DFT results

monoclinic C7H3KN2O6 in C2/c, monoclinic; r2SCAN+rVV10; bulk over shear modulus 3.91; longitudinal sound speed 3.57 km/s; transverse sound speed 1.56 km/s; mean sound speed 1.76 km/s; Debye temperature 233 K; minimum lattice thermal conductivity 0.74 W/(m K)
monoclinic SnPt2S6 in C2/m, monoclinic; r2SCAN+rVV10; bulk over shear modulus 1.64; longitudinal sound speed 3.62 km/s; transverse sound speed 2.10 km/s; mean sound speed 2.33 km/s; Debye temperature 253 K; minimum lattice thermal conductivity 0.58 W/(m K)
Pt7Cu2 in P-31m; r²SCAN (remark: metallic, and in good metals electrons carry most of the heat); bulk over shear modulus 3.10; longitudinal sound speed 4.34 km/s; transverse sound speed 2.06 km/s; mean sound speed 2.32 km/s; Debye temperature 282 K; minimum lattice thermal conductivity 0.79 W/(m K)
monoclinic C9H15ClN2O3 in P21, monoclinic; r2SCAN+rVV10; bulk over shear modulus 3.46; longitudinal sound speed 3.96 km/s; transverse sound speed 1.81 km/s; mean sound speed 2.04 km/s; Debye temperature 289 K; minimum lattice thermal conductivity 0.95 W/(m K)
monoclinic Al2Sr2BaSb4 in C2/m, monoclinic; r2SCAN+rVV10 (remark: metallic, and in good metals electrons carry most of the heat); bulk over shear modulus 1.90; longitudinal sound speed 3.49 km/s; transverse sound speed 1.94 km/s; mean sound speed 2.16 km/s; Debye temperature 201 K; minimum lattice thermal conductivity 0.40 W/(m K)
rhombohedral RbBO2 in R-3c, rhombohedral; r²SCAN; bulk over shear modulus 2.64; longitudinal sound speed 3.85 km/s; transverse sound speed 1.93 km/s; mean sound speed 2.17 km/s; Debye temperature 256 K; minimum lattice thermal conductivity 0.67 W/(m K)
CsAgMgTe2 in I-4m2; r2SCAN+rVV10; bulk over shear modulus 1.83; longitudinal sound speed 2.85 km/s; transverse sound speed 1.60 km/s; mean sound speed 1.79 km/s; Debye temperature 166 K; minimum lattice thermal conductivity 0.33 W/(m K)
ZrTi5Co4 in P4/mmm; r²SCAN (remark: metallic, and in good metals electrons carry most of the heat); bulk over shear modulus 1.86; longitudinal sound speed 6.10 km/s; transverse sound speed 3.41 km/s; mean sound speed 3.79 km/s; Debye temperature 462 K; minimum lattice thermal conductivity 1.2 W/(m K)
Fe2Rh2Pt5 in Fmmm; r²SCAN (remark: metallic, and in good metals electrons carry most of the heat); bulk over shear modulus 2.50; longitudinal sound speed 4.75 km/s; transverse sound speed 2.43 km/s; mean sound speed 2.72 km/s; Debye temperature 333 K; minimum lattice thermal conductivity 0.90 W/(m K)
tetragonal Au2Sc5Sb in I4/mcm, tetragonal; r²SCAN (remark: metallic, and in good metals electrons carry most of the heat); bulk over shear modulus 2.39; longitudinal sound speed 4.23 km/s; transverse sound speed 2.19 km/s; mean sound speed 2.45 km/s; Debye temperature 261 K; minimum lattice thermal conductivity 0.61 W/(m K)
orthorhombic HgP2 in Pna21, orthorhombic; r²SCAN; bulk over shear modulus 1.91; longitudinal sound speed 4.11 km/s; transverse sound speed 2.28 km/s; mean sound speed 2.54 km/s; Debye temperature 265 K; minimum lattice thermal conductivity 0.59 W/(m K)
In4GeS4 in Pa-3; r²SCAN; bulk over shear modulus 1.69; longitudinal sound speed 3.53 km/s; transverse sound speed 2.03 km/s; mean sound speed 2.26 km/s; Debye temperature 227 K; minimum lattice thermal conductivity 0.48 W/(m K)
monoclinic Mn2MgBr6 in C2/m, monoclinic; r2SCAN+U+rVV10; bulk over shear modulus 1.83; longitudinal sound speed 2.98 km/s; transverse sound speed 1.68 km/s; mean sound speed 1.87 km/s; Debye temperature 186 K; minimum lattice thermal conductivity 0.39 W/(m K)
triclinic Ir2Cu2Ca5O12 in P1, triclinic; r²SCAN; bulk over shear modulus 2.21; longitudinal sound speed 5.36 km/s; transverse sound speed 2.85 km/s; mean sound speed 3.18 km/s; Debye temperature 405 K; minimum lattice thermal conductivity 1.1 W/(m K)
tetragonal GaMg3Ca4 in P4/mmm, tetragonal; r²SCAN (remark: metallic, and in good metals electrons carry most of the heat); bulk over shear modulus 1.73; longitudinal sound speed 4.93 km/s; transverse sound speed 2.82 km/s; mean sound speed 3.13 km/s; Debye temperature 302 K; minimum lattice thermal conductivity 0.62 W/(m K)
orthorhombic Al10Rh2Y in Cmcm, orthorhombic; r²SCAN (remark: metallic, and in good metals electrons carry most of the heat); bulk over shear modulus 1.60; longitudinal sound speed 7.03 km/s; transverse sound speed 4.10 km/s; mean sound speed 4.55 km/s; Debye temperature 537 K; minimum lattice thermal conductivity 1.3 W/(m K)
hexagonal InMgY in P63/mmc, hexagonal; r²SCAN (remark: metallic, and in good metals electrons carry most of the heat); bulk over shear modulus 1.30; longitudinal sound speed 4.81 km/s; transverse sound speed 2.96 km/s; mean sound speed 3.27 km/s; Debye temperature 332 K; minimum lattice thermal conductivity 0.70 W/(m K)
orthorhombic Ga4Zn4Mg3 in Immm, orthorhombic; r²SCAN (remark: metallic, and in good metals electrons carry most of the heat); bulk over shear modulus 2.85; longitudinal sound speed 4.14 km/s; transverse sound speed 2.02 km/s; mean sound speed 2.27 km/s; Debye temperature 262 K; minimum lattice thermal conductivity 0.68 W/(m K)
orthorhombic VAgCaO4 in Pnma, orthorhombic; r²SCAN; bulk over shear modulus 1.79; longitudinal sound speed 4.81 km/s; transverse sound speed 2.72 km/s; mean sound speed 3.02 km/s; Debye temperature 375 K; minimum lattice thermal conductivity 0.99 W/(m K)
tetragonal BeSr2Ge2O7 in P-421m, tetragonal; r²SCAN; bulk over shear modulus 1.97; longitudinal sound speed 6.09 km/s; transverse sound speed 3.35 km/s; mean sound speed 3.73 km/s; Debye temperature 468 K; minimum lattice thermal conductivity 1.3 W/(m K)
hexagonal AlBeLa3S7 in P63, hexagonal; r²SCAN; bulk over shear modulus 1.77; longitudinal sound speed 4.94 km/s; transverse sound speed 2.81 km/s; mean sound speed 3.12 km/s; Debye temperature 329 K; minimum lattice thermal conductivity 0.74 W/(m K)
triclinic K3TcO2C4N4 in P-1, triclinic; r²SCAN; bulk over shear modulus 2.61; longitudinal sound speed 3.82 km/s; transverse sound speed 1.92 km/s; mean sound speed 2.16 km/s; Debye temperature 240 K; minimum lattice thermal conductivity 0.60 W/(m K)
tetragonal Bi2PtRuZr2 in I-42d, tetragonal; r²SCAN; bulk over shear modulus 2.42; longitudinal sound speed 4.34 km/s; transverse sound speed 2.24 km/s; mean sound speed 2.51 km/s; Debye temperature 265 K; minimum lattice thermal conductivity 0.62 W/(m K)
tetragonal FeWNb2 in P4/mmm, tetragonal; r²SCAN (remark: metallic, and in good metals electrons carry most of the heat); bulk over shear modulus 3.14; longitudinal sound speed 5.03 km/s; transverse sound speed 2.38 km/s; mean sound speed 2.68 km/s; Debye temperature 317 K; minimum lattice thermal conductivity 0.86 W/(m K)
orthorhombic ZnIrCa6 in Amm2, orthorhombic; r²SCAN (remark: metallic, and in good metals electrons carry most of the heat); bulk over shear modulus 1.92; longitudinal sound speed 3.71 km/s; transverse sound speed 2.06 km/s; mean sound speed 2.29 km/s; Debye temperature 216 K; minimum lattice thermal conductivity 0.43 W/(m K)
hexagonal ordered MnSb0.5As0.5 in P-6m2, hexagonal; r²SCAN (remark: metallic, and in good metals electrons carry most of the heat); bulk over shear modulus 1.70; longitudinal sound speed 3.98 km/s; transverse sound speed 2.28 km/s; mean sound speed 2.54 km/s; Debye temperature 280 K; minimum lattice thermal conductivity 0.65 W/(m K)
Hf2ON2 in P1; r²SCAN; bulk over shear modulus 2.07; longitudinal sound speed 5.93 km/s; transverse sound speed 3.21 km/s; mean sound speed 3.59 km/s; Debye temperature 458 K; minimum lattice thermal conductivity 1.3 W/(m K)
Bi3Te2Se in P-3m1; r2SCAN+rVV10 (remark: metallic, and in good metals electrons carry most of the heat); bulk over shear modulus 1.73; longitudinal sound speed 2.69 km/s; transverse sound speed 1.53 km/s; mean sound speed 1.71 km/s; Debye temperature 158 K; minimum lattice thermal conductivity 0.31 W/(m K)
tetragonal CrMoSc2 in P4mm, tetragonal; r²SCAN (remark: metallic, and in good metals electrons carry most of the heat); bulk over shear modulus 1.77; longitudinal sound speed 5.03 km/s; transverse sound speed 2.85 km/s; mean sound speed 3.17 km/s; Debye temperature 356 K; minimum lattice thermal conductivity 0.85 W/(m K)
orthorhombic ordered Hf0.75Zr0.25Ru in Pmmm, orthorhombic; r²SCAN (remark: metallic, and in good metals electrons carry most of the heat); bulk over shear modulus 1.98; longitudinal sound speed 5.21 km/s; transverse sound speed 2.86 km/s; mean sound speed 3.19 km/s; Debye temperature 369 K; minimum lattice thermal conductivity 0.92 W/(m K)
rhombohedral ordered Hg0.5Cd0.5Te in R3m, rhombohedral; r2SCAN+rVV10; bulk over shear modulus 3.20; longitudinal sound speed 2.99 km/s; transverse sound speed 1.40 km/s; mean sound speed 1.58 km/s; Debye temperature 144 K; minimum lattice thermal conductivity 0.30 W/(m K)
BaCr2(SeO3)4 in P-1; r2SCAN+U; bulk over shear modulus 1.79; longitudinal sound speed 4.68 km/s; transverse sound speed 2.65 km/s; mean sound speed 2.95 km/s; Debye temperature 360 K; minimum lattice thermal conductivity 0.94 W/(m K)